NiBaS3 [No. 194] was studied in MN12-SX (remark: doubtful), where its calculated bandgap equals 0.79 eV.
ordered InBr0.5Cl0.5 [No. 123] (1/1 superlattice) was studied in HSE, where its calculated bandgap equals 1.93 eV.
Within r²SCAN+rVV10, AlCuNiHf [No. 164] is found to have a calculated bandgap of 0.00 eV.
ZrRb2I6 [No. 225] was studied in r²SCAN0, where its calculated bandgap equals 3.64 eV.
ScLiS2 [No. 156] was studied in HSE, where its calculated bandgap equals 2.44 eV.
Within GGA-PBEsol, PdAg2Sr [No. 63] is found to have a calculated bandgap of 0.00 eV.
Ta2Pd5Ir5 [P2/c] (2 + 2 superlattice) was studied in OFR2, where its calculated bandgap equals 0.00 eV.
Within WC, SnZrS4 [No. 82] is found to have a calculated bandgap of 1.35 eV.